DFT (r2SCAN) run on ordered Mg0.25Zn0.75Se (P-43m), indium substituting for zinc (In_Zn), an ordered alloy finished: Bader charge of the In atom (defect charge +1) = 1.18 e